Simulation summary

r²SCAN+D3(BJ) predicts that K4Br3Cl (No. 221) has an electron effective mass of 0.40 electron masses. PBEsol predicts that rock-salt CaO (No. 225) ((001) biaxial strain, ε = +3.6%) has an electron effective mass of 0.57 electron masses. Experimentally, unstrained CaO (phase not stated) has an electron mass of 0.5 m_e (700 K, Hall mobility). PBE+D3(BJ) gives Li3As (P63/mmc) (on the lattice of Li3P) an electron effective mass of 0.26 electron masses. PBEsol+D3(BJ) gives Al2GaP2Sb (No. 119) (in the unit cell of GaAl2P2As) an electron effective mass of 0.30 electron masses. WC predicts that zinc-blende ZnSe (No. 216) has an electron effective mass of 0.09 electron masses. In the lab, it shows an electron mass of 0.16 m_e (cubic). PBE gives ScBr3 (No. 221) (remark: doubtful) an electron effective mass of 0.73 electron masses. WC gives rock-salt CaS (Fm-3m) an electron effective mass of 0.40 electron masses. PBE predicts that GaInScN3 (No. 156) has an electron effective mass of 0.38 electron masses.